Simulation summary

[r²SCAN ΔSCF on r²SCAN+rVV10 geometries] clean Mo(110), surface Mo atom (bonded to 10 Mo, and to Cl of the adsorbate; level with the adsorbate-free surface's top heavy atom; one of 7 alike) beside reacted NbCl5 (split into Cl2Nb (on Mo) and 3 × Cl (on Mo)), adsorbed at a surface density of 0.89 × 10¹⁴ per cm² (remark: its lab check passed, but had no case like this; other products may be lower): BE(Mo 3d5/2) relative to the Fermi edge with single-line experimental calibration = 227.75 eV, E_B(Mo 3d5/2) − E_B(substrate Mo 3d5/2) = -0.15 eV, initial-state contribution to the Mo 3d5/2 core-level shift relative to the substrate peak = -0.01 eV, relaxation contribution to the Mo 3d5/2 chemical shift with respect to the substrate peak = -0.14 eV